Calculated properties

Q: What does PET-OMAD-S (machine-learned potential) give for Ta3W2C5 in I4/mmm?
A: The elastic constant C44 is 102.0 GPa, the Poisson's ratio (Hill average) is 0.303, the longitudinal speed of sound in a polycrystal is 5.895 km/s, the transverse speed of sound in a polycrystal is 3.134 km/s and the elastic Debye temperature is 473.4 K.

Task: estimate the r2SCAN+rVV10 result for hexagonal Ga1 Sb1 Ti6 in P-6m2, No. 187.
Answer: density of states within about 0.2 eV of the Fermi level 0.940 states/eV per atom

Q: What does GLLB-SC give for ilmenite MgSnO3?
A: The hole mass (harmonic mean over directions) is 2.178 m_e.

Task: estimate the PBE result for trigonal C1 S1 Sc2 in P3m1, No. 156 (biaxially strained by -1.5% in the (0001) plane).
Answer: lattice constant a 3.746 Å, lattice constant c 6.497 Å, density 2.818 g/cm³, mean distance to the nearest neighbour 2.204 Å, shortest distance from C to its first shell of neighbours 2.051 Å and longest distance from C to its first shell of neighbours 2.242 Å

Q: What does r²SCAN give for trigonal Cd2 Mg1 S1 Se2 in P-3m1, No. 164 (constrained to the MgPb2SSe2 lattice)?
A: The calculated smallest direct gap is 0.835 eV.

Task: estimate the PBEsol result for WTiSi2 in Pm (+1.6% uniaxial strain along [100], other dimensions held).
Answer: calculated band gap 0.00 eV

Task: estimate the rVV10 result for rhombohedral Al2 I2 P2 Zn1 in R3m, No. 160.
Answer: calculated band gap 0.00 eV

Q: What does r2SCAN+rVV10 give for HfZrCrN3 in P3m1?
A: The density of states within about 0.4 eV of the Fermi level is 0.290 states/eV per atom and the largest spin moment on one atom is 2.578 μB.

Task: estimate the r²SCAN result for oldhamite (CaS) (under 1 GPa).
Answer: lattice constant a 5.674 Å, density 2.623 g/cm³, mean distance to the nearest neighbour 2.837 Å, shortest distance from S to its first shell of neighbours 2.837 Å, longest distance from S to its first shell of neighbours 2.837 Å and change in volume -1.560 %
In the lab, CaS (oldhamite, cubic, Fm-3m) at ambient pressure shows a density of 2.59 g/cm³. In the lab, CaS (rocksalt, Fm-3m) at ambient pressure shows a = 5.67 Å (298 K).

Task: estimate the MACE-MPA-0 (machine-learned potential) result for trigonal Al1 Ga1 Sb4 Sc2 in P3m1, No. 156.
Answer: volume 32.9 Å³/atom

Q: What does MACE-MPA-0 (machine-learned potential) give for hexagonal Ba3 K1 O9 Ru2 in P6_3/mmc, No. 194?
A: The bulk modulus is 61 GPa.

Task: estimate the PET-OMat-S+D3(BJ) (machine-learned potential) result for ZrGeSi4N8 in Pm (+2% uniaxial strain along [001]).
Answer: volume 11.9 Å³/atom

Q: What does PBE give for beta-quartz SiO2 (biaxially strained by -2.4% in the (0001) plane) (remark: doubtful)?
A: The hole mass (harmonic mean over directions) is 2.211 m_e.

Task: estimate the PBEsol result for monoclinic Al1 Lu1 O8 Ta2 in P2, No. 3.
Answer: density 8.563 g/cm³, mean distance to the nearest neighbour 1.935 Å, lattice constant a 4.732 Å, lattice constant b 5.621 Å, lattice constant c 5.045 Å and β of the conventional cell 90.82 °

Q: What does MS2 give for monoclinic Ir1 O8 V3 in C2/m, No. 12?
A: The density of states within about 0.4 eV of the Fermi level is 0.346 states/eV per atom, the spin polarisation near the Fermi level is 75.08 % and the largest spin moment on one atom is 0.951 μB.

Task: estimate the PBE result for tetragonal Co1 Fe1 Ni2 in P4mm, No. 99 (+2% axial strain in the [001] direction).
Answer: lattice constant a 2.472 Å, lattice constant c 7.312 Å, density 8.629 g/cm³, mean distance to the nearest neighbour 2.472 Å, shortest distance from Ni to its first shell of neighbours 2.472 Å and longest distance from Ni to its first shell of neighbours 2.534 Å